Simulation summary

1. rhombohedral Al2NP (11-20) [R3m], d_slab = 5.2 Å: GGA-PBE mean distance to the nearest neighbour 1.982 Å, distance between the film's outermost nuclei 4.344 Å, shortest distance between two atoms 1.822 Å
2. MgAg2, (001) slab, thickness ≈ 10 Å, indexed as {0001} in the underlying hexagonal cell, Hg substituted for the outermost Ag: GGA-PBEsol (remark: doubtful: the cells may differ in a second way, such as a distortion that only some of them made, so their differences needn't come from the stated change) mean distance to the nearest neighbour 2.848 Å, height between the outermost atoms 7.839 Å, distance from a replaced site to the nearest atom of the rest of the film 2.881 Å
3. 2H-metallic silver (11-20), d_slab = 4.4 Å: GGA-PBE mean distance to the nearest neighbour 2.838 Å, distance between the film's outermost nuclei 2.807 Å, shortest distance between two atoms 2.807 Å
4. Hf2CSi [Imm2], (100) surface, 6.2 Å film: r²SCAN mean distance to the nearest neighbour 2.164 Å, distance between the film's outermost nuclei 5.096 Å, shortest distance between two atoms 1.911 Å
5. cubic AuSn2 (111) [Fm-3m], d_slab = 3.9 Å: GGA-PBEsol mean distance to the nearest neighbour 2.865 Å, distance between the film's outermost nuclei 1.765 Å, shortest distance between two atoms 2.865 Å
6. InGaSe2 [P63mc], sheet, 2 layers: PBE+D3(BJ) mean distance to the nearest neighbour 2.572 Å, height between the outermost atoms 13.34 Å, mean spacing of the layers 8.214 Å
7. tetragonal ScZrCu2 (110) [P4/mmm], d_slab = 9.0 Å: GGA-PBEsol mean distance to the nearest neighbour 2.640 Å, distance between the film's outermost nuclei 7.165 Å, shortest distance between two atoms 2.629 Å
8. WMo2 [P-3m1], (11-20) surface, 9.0 Å film: GGA-PBE mean distance to the nearest neighbour 2.673 Å, distance between the film's outermost nuclei 6.579 Å, shortest distance between two atoms 2.667 Å
9. hexagonal NbMoN2 (11-20) [P63/mmc], d_slab = 4.4 Å: GGA-PBE mean distance to the nearest neighbour 2.085 Å, distance between the film's outermost nuclei 2.768 Å, shortest distance between two atoms 2.042 Å
10. rhombohedral ordered Mg0.75Zn0.25O (11-20) [R-3m], d_slab = 7.5 Å: GGA-PBEsol mean distance to the nearest neighbour 2.035 Å, distance between the film's outermost nuclei 5.926 Å, shortest distance between two atoms 1.981 Å
11. 3R-tungsten(IV) sulfide [R3m], two-dimensional (2D) nanosheet, 4L: PBE+D3(BJ) mean distance to the nearest neighbour 2.409 Å, height between the outermost atoms 21.33 Å, mean spacing of the layers 6.058 Å
12. NiAs2 (nickel diarsenide), (001) slab, thickness ≈ 9 Å, Co substituted for the outermost Ni: GGA-PBEsol mean distance to the nearest neighbour 2.263 Å, height between the outermost atoms 6.872 Å, distance from a replaced site to the nearest atom of the rest of the film 2.216 Å
13. B1 lead monosulfide (110), d_slab = 10.4 Å: GGA-PBEsol mean distance to the nearest neighbour 2.832 Å, distance between the film's outermost nuclei 8.126 Å, shortest distance between two atoms 2.801 Å
14. YMoSe3 [P3m1], sheet, 1 layer: PBE+D3(BJ) mean distance to the nearest neighbour 2.544 Å, height between the outermost atoms 6.638 Å, lattice constant a 3.954 Å
15. orthorhombic ScVGe4 (110) [F222], d_slab = 8.8 Å: GGA-PBE mean distance to the nearest neighbour 2.575 Å, distance between the film's outermost nuclei 8.032 Å, shortest distance between two atoms 2.510 Å
16. trigonal TiSSe [P-3m1], two-dimensional (2D) nanosheet, 4L: PBE+D3(BJ) mean distance to the nearest neighbour 2.468 Å, height between the outermost atoms 21.23 Å, mean spacing of the layers 6.005 Å